Computed values

Ca<sub>3</sub>HgO<sub>4</sub> in P-3m1 (temperature: 300) was studied in Boltzmann equation in PET-MAD, on a structure that the potential relaxed and DFT didn't, where its orientationally averaged κ<sub>ph</sub> at T = 300 K from the BTE with MLIP force constants equals 2.79 W/m-K, its average isotopically pure lattice thermal conductivity at 300 K (BTE, machine-learning potential) equals 2.89 W/m-K, its mean ratio of phonon linewidth to phonon frequency at 300 K from the Boltzmann equation with MLIP force constants equals 3.79 %, its four-phonon scattering fraction for heat-carrying phonons at 300 K (BTE, MLIP) equals 9.2 % and its phonon MFP at 50% of cumulative κ<sub>L</sub> at 300 K from the Boltzmann transport equation with an MLIP equals 4.3 nm. LaY<sub>3</sub>W<sub>2</sub>O<sub>12</sub> in P2<sub>1</sub>/c (temperature: 300) was studied in Boltzmann equation in PET-MAD, on a structure that the potential relaxed and DFT didn't, where its orientationally averaged κ<sub>ph</sub> at T = 300 K from the BTE with MLIP force constants equals 2.25 W/m-K, its MLIP-BTE lattice thermal conductivity κ<sub>L</sub> in the best-conducting direction at 300 K equals 2.75 W/m-K, its min. principal κ<sub>L</sub> (300 K, BTE, MLIP) equals 1.97 W/m-K, its lattice thermal conductivity anisotropy ratio κ<sub>max</sub>/κ<sub>min</sub> at 300 K (BTE, machine-learned potential) equals 1.40, its average isotopically pure lattice thermal conductivity at 300 K (BTE, machine-learning potential) equals 2.25 W/m-K and its mean ratio of phonon linewidth to phonon frequency at 300 K from the Boltzmann equation with MLIP force constants equals 2.20 %. iron orthogermanate in Fd-3m (temperature: 300, grain: 50) was studied in Boltzmann equation in PET-OMat, on a structure that the potential relaxed and DFT didn't, where its orientationally averaged κ<sub>ph</sub> at T = 300 K from the BTE with MLIP force constants equals 12.84 W/m-K, its MLIP-BTE lattice thermal conductivity κ<sub>L</sub> in the best-conducting direction at 300 K equals 12.84 W/m-K, its min. principal κ<sub>L</sub> (300 K, BTE, MLIP) equals 12.84 W/m-K, its lattice thermal conductivity anisotropy ratio κ<sub>max</sub>/κ<sub>min</sub> at 300 K (BTE, machine-learned potential) equals 1.00, its average isotopically pure lattice thermal conductivity at 300 K (BTE, machine-learning potential) equals 12.95 W/m-K and its mean ratio of phonon linewidth to phonon frequency at 300 K from the Boltzmann equation with MLIP force constants equals 1.73 %. LaTiSbO<sub>6</sub> in P312 (temperature: 300) was studied in Boltzmann equation in PET-MAD, on a structure that the potential relaxed and DFT didn't, where its orientationally averaged κ<sub>ph</sub> at T = 300 K from the BTE with MLIP force constants equals 5.46 W/m-K, its MLIP-BTE lattice thermal conductivity κ<sub>L</sub> in the best-conducting direction at 300 K equals 5.78 W/m-K, its min. principal κ<sub>L</sub> (300 K, BTE, MLIP) equals 4.81 W/m-K, its lattice thermal conductivity anisotropy ratio κ<sub>max</sub>/κ<sub>min</sub> at 300 K (BTE, machine-learned potential) equals 1.20, its average isotopically pure lattice thermal conductivity at 300 K (BTE, machine-learning potential) equals 5.47 W/m-K and its mean ratio of phonon linewidth to phonon frequency at 300 K from the Boltzmann equation with MLIP force constants equals 1.96 %.